Simulation summary

| crystal | space group | system | theory | result |
|---|---|---|---|---|
| CuV2O6 | P-1 | - | DFT (r2SCAN) | calculated least direct gap 1.72 eV |
| Ca3Al4Si6 | P-3m1 | - | DFT (r2SCAN) | formation energy -0.36 eV/atom |
| La3GaO | Pm-3m | (310) surface | r2SCAN+rVV10 | surface energy 1.13 J/m2 |
| HgCd2O3 | R-3m | - | DFT (r2SCAN) | lattice thermal conductivity in its best direction at 300 K by the Boltzmann equation in r2SCAN 6.96 W/(m K) |